reaction Ni(dmap)2* → Ni(CH3N(CH3)CH2C(CH3)O)(dmap)* + H* on Ni/Si-terminated NiSi(111) precovered with 2.6 Si per nm², 1.54 nm² cell, dmap: 1-dimethylamino-2-propoxide by r²SCAN+rVV10//rev-vdW-DF2 (remark: the same calculation in rev-vdW-DF2 missed its lab check on clean surfaces' barriers; the barrier may be too high, as the path starts above the reactants' lowest state) -> activation barrier from the adsorbed reactant 1.13 eV, energy of the transition state relative to the gas-phase reactant -0.92 eV
an extra La atom in amorphous Ni50Ta50, relaxed from the largest voids, mean over sites by DFT-r2SCAN (remark: not checked against measurements; a learned potential made the glass) -> solution energy (against bulk La) 2.78 eV, solution energy at the easiest hop's saddle (against bulk La) 4.55 eV
Nb diffusion along the Σ7 (321)[-111] symmetric tilt grain boundary in bcc Mo by RPBE (remark: the same calculation in r2SCAN missed its lab check) -> energy of the substitutional Nb above the most stable state of Nb there 0.00 eV, energy of the pair of substitutional Nb and a vacancy on Mo sites above the most stable state of Nb there 1.34 eV, energy of the Nb interstitial or interstitialcy above the most stable state of Nb there 1.57 eV
hydroxylated wurtzite ZnO(0001), with 5.6 bridging OH per nm², ordered monolayer of the aminosilane C8H21NSi (O-H* + R-SiMe2(NMe2) → O-SiMe2R* + HNMe2, R = butyl), 2.22 molecules/nm², 2 per cell by optB88-vdW on rev-vdW-DF2 geometries (remark: not checked against measurements; the polar slab has an unscreened field) -> reaction energy per molecule (from the uncoated surface and the gas, negative if favourable) -1.32 eV
gallium(III) nitride, germanium–calcium complex (GeGa–CaGa), charge +1, spin 1/2, about C1 symmetry, nucleus: Ge with 4 N at 1.83 to 1.89 Å, part of the defect, 4.92 Å from the atom with the most spin by DD-PBE0 on HSE06 geometries -> quadrupole coupling eQVzz/h of ⁷³Ge 15.6 MHz, net spin on the atom (in its Voronoi cell) 0.000 electrons
quartz (silicon dioxide) in No. 154, vacancy–magnesium complex (VO–MgSi), net spin moment: 0 μB for charge 0, 1 μB for charge -1, metastable defect configuration for charge 0 by DD-r²SCAN (remark: it has rearranged away from the named sites; such values missed their lab check) -> relaxation energy (charge 0, from the geometry of charge -1) 2.60 eV, relaxation energy (charge -1, from the geometry of charge 0) 3.13 eV
Fe2(CO)6(Se2) crystal, crystal of discrete molecules packed in P-1, 2 f.u. in the primitive cell by PBE0-D4//rev-vdW-DF2 (remark: the same calculation in rev-vdW-DF2 missed its lab check on differences between like compounds; melting and decomposition are ignored; this method overstates metal-organics' vapor pressures, on average over tenfold) -> log10 of the vapor pressure in Pa (0 °C) -0.9, log10 of the vapor pressure in Pa (25 °C) 0.5, log10 of the vapor pressure in Pa (50 °C) 1.8, log10 of the vapor pressure in Pa (100 °C) 3.7, sublimation temperature at a vapor pressure of 1 Torr 331 K
Ru(10-10) + 4.4 Br/nm² (adsorbed on the bare surface), reaction Br(g) → Br(surface), A = 0.92 nm² per surface cell by rev-vdW-DF2//r²SCAN+rVV10 (remark: r2SCAN+rVV10 missed its lab check; r2SCAN+rVV10's magnetism here may be an artefact) -> mean reaction energy (from zero up to this coverage) -3.78 eV
diamond-cubic Ge in Fd-3m, Bi on Ge's site next to Bi on Ge's site, in its lowest form at each charge by DFT-r2SCAN -> lowest principal value of the elastic dipole (positive if it expands the crystal) (charge 0) 12.2 eV, middle principal value of the elastic dipole (positive if it expands the crystal) (charge 0) 16.1 eV, highest principal value of the elastic dipole (positive if it expands the crystal) (charge 0) 16.1 eV
amorphous Ga-Zn oxide (Ga:Zn = 2:1), O atom (bonded to 2 Ga and 1 Zn at 1.82 to 2.20 Å), defect-free, quenched sample 3 by r²SCAN with semicore states (remark: such values missed their lab check; a learned potential made the glass) -> quadrupole coupling C_Q of ¹⁷O 4.45 MHz
subsurface fluorine occupying an interstitial position in Si-terminated NiSi2(111), F coverage 9.8 atoms/nm² (5 per cell), most weakly bound atom at its most stable site 2.58–5.16 Å below the surface, the rest staying adsorbed by rev-vdW-DF2 -> vibrational frequency of F in the fixed host (lowest of three modes) 140 cm⁻¹, vibrational frequency of F in the fixed host (middle of three modes) 167 cm⁻¹, vibrational frequency of F in the fixed host (highest of three modes) 205 cm⁻¹
Ti_4 cluster on uncovered β-Mo2N(001), putative global minimum, unreacted with the surface by r²SCAN+rVV10 (remark: this method missed its lab check; rests on an intact structure that is metastable against reacting with the surface; the slab's magnetism may be an artefact) -> binding energy per atom against isolated adatoms (positive if bound) 0.56 eV, energy to detach one atom as an isolated adatom 1.05 eV
monoclinic (P21/c) HfO2 with Mg on 3.12% of the cation sites, compensating vacancies on 1.56% of the O sites and uncompensated vacancies on 1.56% of the O sites, stress-free, one quasi-random Hf31MgO62 cell by DFT-PBEsol (remark: not checked against measurements) -> shortest edge of the pseudocubic cell 5.098 Å, middle edge of the pseudocubic cell 5.166 Å, longest edge of the pseudocubic cell 5.265 Å
amorphous H12Si108 (a-Si:H, 10 at.% H), reaction Si-Si + HCl → Si-Cl + H-Si of one molecule with one Si-Si bond, at one 2.29 Å bond selected for its low-energy transition state, attacked Si coordinated to 4 Si, leaving Si to 4 Si at 62°, 111° and 138° to that bond by transition-state theory on r²SCAN+rVV10 (remark: not checked against measurements; a learned potential made the glass; some cells of the glass have a lower form; may be several orders of magnitude too high; the attacked bond doesn't fully break; no tunnelling or back reaction) -> log10 of the rate per bond in s⁻¹ (in equilibrium with the gas at 1 bar, 25 °C) 7.7
reaction Ti(N(CH3)2)2Cl2* → Ti(N(CH3)2)2Cl* + Cl* on Al-terminated Al3Ti(110) precovered with 17.1 H per nm², lateral cell area: 1.4 nm² by RPBE//rev-vdW-DF2 (remark: the barrier may be far too high, as the path may not begin at the reactant's lowest pose; the layer rearranges into a higher form than its reference, and a lower one may exist; the search may have missed a lower arrangement of the layer; it binds differently on the clean surface; the top lies below the separated reactants or products) -> energy of the transition state less that on the clean surface, both relative to the gas 0.19 eV
Si-Si bond oxidation of SiH3-SiH3 (silicon cluster model) by H2O2 in aqueous solution, multistep oxidation in 1 M etchant with 4 extra explicit solvent waters by LC-ωPBE-D3(BJ)/SMD//B3LYP-D4 (remark: this method missed its lab check) -> Gibbs energy of the reactant complex relative to the separated reactants (25 °C) 29.2 kJ/mol, Gibbs energy of the intermediate relative to the separated reactants (with the bond whole, 25 °C) 97.3 kJ/mol, Gibbs energy of the second transition state relative to the separated reactants (Si-O forms, Si-Si breaks, O-O breaks and H transfer, 25 °C) 145.2 kJ/mol, Gibbs energy of the product complex relative to the separated reactants (25 °C) -470.5 kJ/mol
the reaction HCN* → CN* + H* on Al-terminated D023-ZrAl3(110) by harmonic transition-state theory on r²SCAN+rVV10//rev-vdW-DF2 (remark: the same calculation in rev-vdW-DF2 missed its lab check on barriers) -> log10 of the forward rate constant in s⁻¹ (200 °C) 2.5, log10 of the forward rate constant in s⁻¹ (300 °C) 4.4, log10 of the forward rate constant in s⁻¹ (400 °C) 5.8, log10 of the backward rate constant in s⁻¹ (300 °C, per site at unit coverages) 4.6, log10 of the reaction probability per collision from the gas (300 °C) 0.0
ZrN(100) surface carrying 19.1 adsorbed sulfur atoms per nm², with no adsorbates beforehand, A = 0.84 nm² per surface cell by r²SCAN+rVV10 (remark: a rebuilt layer, which a real surface needn't reach; from a provisional projection; the slab may be too thin) -> mean ICOHP of the intact back bonds to Zr before the modification (lifted surface N bonded to 1 S of the added atoms) -3.39 eV, mean ICOHP of the intact back bonds to Zr after the modification (lifted surface N bonded to 1 S of the added atoms) -3.38 eV
reaction of the OH⁻ anion with In(OH)2(H2O)–AsH2 (model compound for InAs) that cleaves the In–As linkage in water, no further explicit waters, etchant at 1 mol/L, hydrolysis by PBE0-D3(BJ)/SMD//B3LYP-D4 (remark: this method missed its lab check; the metal has fewer neighbors than in many solids, so may react far more easily than its film; the metal may hold too few waters; with so few waters the barrier may be far off; ωB97M-V's barriers on metals are below measured ones) -> Gibbs energy barrier at 25 °C (largest rise from the reactants or any minimum reached first) 105.3 kJ/mol, log10 of the Eyring rate per bond in s⁻¹ (25 °C, 1 mol/L of etchant) -5.7
clean W(110) surface, C atom (in C4H10O2P; bonded to 2 H, C and P) of reacted BuPO3H2 (split into C4H10O2P (on W) and OH (on W)), coverage 0.67 × 10¹⁴ cm⁻² by RPBE ΔSCF on r²SCAN+rVV10 geometries (remark: its lab check passed, but had no case like this; other products may be lower) -> core-level C 1s binding energy (from the Fermi level, calibrated to one measured line) 284.85 eV
a-In–Ga–Zn–O with cation ratio In:Ga:Zn = 2:3:1, O atom (neighbours Ga at 1.84 Å (which has 4 O), Ga at 1.87 Å (4 O), In at 2.17 Å (5 O); 2.86 Å from the defect) at an O vacancy (charge +2; the missing O was bonded to 2 Ga and 1 Zn; nearest metals Zn at 2.2 Å, In at 2.5 Å, Ga at 2.7 Å, Ga at 3.0 Å and Zn at 3.2 Å) by r²SCAN with half a core hole (remark: such values missed their lab check; a learned potential made the glass) -> shift of the onset of the O K-edge absorption (relative to the same atom without the defect) 0.15 eV, shift of the centroid of the O K-edge absorption (relative to the same atom without the defect) -0.07 eV
a-SnO2:H_i, mean across sites by HISS (remark: a learned potential made the glass; not checked against measurements) -> transition level below conduction band (+1/-1, counting only the hydride at -1) -1.19 eV
splitting of surface-bound SiCl4 into surface-bound SiCl3 and Cl on the Co/Si-terminated (100) face of CoSi already carrying 20.5 adsorbed cobalt atoms per square nanometer, lateral cell area: 1.17 nm² by rev-vdW-DF2 (remark: further bonds break past the saddle) -> Si-Cl distance in the transition state (breaking bond) 2.12 Å, magnitude of the transition state's imaginary frequency (rigid slab) 118 cm-1, net Bader charge on the adsorbate in the transition state -0.18 e, zero-point correction to the forward barrier -0.02 eV
baddeleyite (zirconium dioxide), oxygen–niobium complex (O_i–Nb_Zr), charge -2, spin 1/2, about C1 symmetry, nucleus: O with 1 Nb at 2.09 Å, 2 Zr at 2.09 to 2.17 Å and 2 O at 2.32 to 2.37 Å, part of the defect, 2.09 Å from the atom with the most spin by DD-PBE0 on HSE06 geometries -> isotropic ¹⁷O hyperfine coupling a -1.21 MHz, axial ¹⁷O hyperfine coupling b (A∥ = a + 2b) -4.92 MHz, quadrupole coupling eQVzz/h of ¹⁷O 2.06 MHz, net spin on the atom (in its Voronoi cell) 0.029 electrons